When AuCl3 (P21/c, #14) (8 GPa) is calculated with HSE06+D3(BJ), the mean electron mass is 1.30 m_e.

We ran DFT (PBEsol) on Co3Lu2NiSi4 (Ibam, #72) (Ibam ordering, 50% unlike pairs) and found that its volume is 13.8 Å³/atom.

When AlGeO6Ta (P42nm, #102) is calculated with MACE-MPA-0 (machine-learned potential), the energy of formation is -2.63 eV/atom.

We ran DFT (PBEsol) on BaGa2O7P2 (R32, #155) (cell parameters taken from BaGa2B2O7) (remark: doubtful: a control may not isolate what it is meant to, or may not be quite as described) and found that its mean electron mass is 2.51 m_e.

We ran DFT-LDA on HgSe2Zn (P63mc, #186) and found that its bulk modulus is 62 GPa.

When C4H12Cl2PtS2 (P21/c, #14) (1.5 GPa) is calculated with DFT-LDA (remark: doubtful), the mean electron mass is 1.41 m_e.

We ran DFT-LDA on Co2Ga2Sr (Fddd, #70) (remark: doubtful: it includes the strain energy of another functional's geometry) and found that its energy of formation is -0.25 eV/atom.

We ran rev-vdW-DF2 on ReRu4V5 (P4/mmm, #123) and found that its energy of formation is -0.24 eV/atom.

When CoMoPt2 (P4/mmm, #123) is calculated with DFT-LDA, the density of states within about 0.2 eV of the Fermi level is 1.506 states/eV per atom, the mean Fermi velocity is 2.521 10⁵ m/s, the spin polarisation near the Fermi level is 5.63 % and the largest spin moment on one atom is 0.370 μB.

When CoAu3 (I4/mmm) is calculated with r2SCAN meta-GGA (remark: not the ground state), the lowest optical phonon at the zone centre (negative if imaginary) is 77.30 cm⁻¹.

When NbO4Ru (Cmmm, #65) (cell parameters taken from NbGeO4) is calculated with LAK, the density of states within about 0.2 eV of the Fermi level is 0.318 states/eV per atom, the spin polarisation near the Fermi level is -66.06 % and the largest spin moment on one atom is 0.974 μB.

When CaLa2O6Rh (R-3, #148) is calculated with DFT (PBEsol) (remark: doubtful: the average over energy may be far from the value at the Fermi level itself, and can even change the other way), the density of states within about 0.2 eV of the Fermi level is 0.534 states/eV per atom.

When Ge2O8SiTi (Pmmm, #47) is calculated with MACE-MPA-0+D3(BJ) (machine-learned potential), the shear modulus (Hill average) is 140.4 GPa, the Young's modulus (Hill average) is 349.9 GPa, the Poisson's ratio (Hill average) is 0.246, the longitudinal speed of sound in a polycrystal is 8.980 km/s, the transverse speed of sound in a polycrystal is 5.213 km/s and the elastic Debye temperature is 817.4 K.

When Ge2N2O (Cmc21) (-1% uniaxial strain along [010]) is calculated with DFT (PBEsol), the hole mass (harmonic mean over directions) is 1.541 m_e, the energy relative to the unstrained cell is 0.671 meV/atom and the uniaxial stress, positive in tension is -1.335 GPa.

When InB2N2Sb (P3m1) is calculated with rev-vdW-DF2, the density of states within about 0.2 eV of the Fermi level is 0.160 states/eV per atom.

We ran MACE-MPA-0 (machine-learned potential) on N4Sc3Ti (P2/c, #13) (remark: without LO-TO splitting) and found that its top optical phonon is 620 cm-1.